{"compound": "ReMoW2S8", "system": "sheet", "method": "PET-OMAD-S (machine-learned potential)", "remark": "doubtful: the cell and its end members may not have kept one structure", "enthalpy of mixing from the two-dimensional end members MoWS₄ and ReWS₄ of the same structure type [meV per atom]": -16.08}